the reaction CH2CHCCH2O* → CHCHCCH2O* + H* on Ru(10-15) by harmonic transition-state theory on r2SCAN+rVV10//rev-vdW-DF2 (remark: the same calculation in rev-vdW-DF2 missed its lab check on barriers) -> log10 of the forward rate constant in s⁻¹ (200 °C) 11.8, log10 of the forward rate constant in s⁻¹ (300 °C) 12.0, log10 of the forward rate constant in s⁻¹ (400 °C) 12.1, log10 of the backward rate constant in s⁻¹ (300 °C, per site at unit coverages) 7.2
reaction MoCp2* + O* → Mo(cyclo[CCHCHCHCH])(Cp)* + OH* on Mo(111) by harmonic transition-state theory on RPBE//rev-vdW-DF2 -> log10 of the forward rate constant in s⁻¹ (200 °C, per site at unit coverages) 4.0, log10 of the forward rate constant in s⁻¹ (300 °C, per site at unit coverages) 5.6, log10 of the forward rate constant in s⁻¹ (400 °C, per site at unit coverages) 6.8